{"formula": "SnSi6Ge7", "sg": "R3", "case": "biaxial ε_∥ = -0.8%, (0001) plane", "xc": "PBE0@PBE", "calculated minimum vertical band gap [eV]": 2.652}
{"formula": "Mg2Cd2SeTe3", "sg": "Fmm2", "case": "(001) plane strained biaxially by +2.4%, remaining dimensions unchanged", "xc": "DFT (PBEsol)", "lowest Γ-point phonon frequency excluding acoustic modes (imaginary reported as negative) [cm-1]": 46.03}
{"formula": "HfTi3O8", "sg": "Cm", "xc": "GW (G₀W₀@PBE)", "calculated E_gap [eV]": 4.63}
{"formula": "FeB-type TiSi", "sg": "Pnma", "case": "at 7.5 GPa", "experiment": "TiSi (Pnma) at ambient pressure: band gap = 0 eV (metallic, no gap)", "xc": "DFT (PBEsol)", "calculated E_gap [eV]": 0.00}
{"formula": "TiPdSi", "sg": "F-43m", "xc": "PET-OMat-S (machine-learned potential)", "bulk elastic modulus [GPa]": 152}
{"formula": "orthorhombic perovskite KNbO3", "case": "+4.5% shear, axes [001] and [010]", "xc": "DFT (PBE)", "strain energy [meV atom⁻¹]": 1.162, "shearing stress [GPa]": 0.592}
{"formula": "AgZn", "sg": "P4/mmm", "case": "optimized from a Cmmm geometry", "xc": "MACE-MPA-0 (machine-learned potential)", "remark": "doubtful", "bulk elastic modulus [GPa]": 87}
{"formula": "Au4PbBi", "sg": "F-43m", "case": "biaxial ε_∥ = -1.6%, (001) plane", "xc": "DFT (PBE)", "average volume per atom [Å3/atom]": 22.2}